Calculated properties

[DFT (r2SCAN)] Ag6 Ga1 Zn1 (P4/mmm), substitutional Ge impurity at the Ga site (Ge_{Ga}), 1/4 substitution: substitutional energy = 0.59 eV
[DFT (r2SCAN)] FeCo2Ga (Fm-3m), Ge substituting for Ga, 1 in 8: substitutional energy = 0.00 eV
[DFT (r2SCAN)] La5 S8 Y3 (R-3m), substitutional Sr impurity at the La site (Sr_{La}) (site 1 of 3), 1/10 substitution: substitutional energy = 0.20 eV
[DFT (PBEsol)] orthorhombic Ga2Se3 (Imm2), Al substituting for Ga, 1 in 18: substitutional energy = -0.60 eV
[MACE-MPA-0 (machine-learned potential)] Cs2 Pd1 S2 (Immm), substitutional Cl impurity at the S site (Cl_{S}), 1/14 substitution: substitutional energy = -0.78 eV
[DFT (LDA)] Mo2 S7 Se1 V2 (P3m1), substitutional Cr impurity at the Mo site (Cr_{Mo}) (site 1 of 2), 1/6 substitution (remark: doubtful: it includes the strain energy of another functional's geometry): substitutional energy = 0.86 eV
[DFT (r2SCAN)] Ag2 Pt1 Sr5 (P-1), substitutional Pd impurity at the Pt site (Pd_{Pt}), 1/4 substitution: substitutional energy = 0.81 eV
[r2SCAN+rVV10] Na3TaS4 (I-42m), V substituting for Ta, 1 in 5 (remark: doubtful: it includes the strain energy of another functional's geometry): substitutional energy = 0.97 eV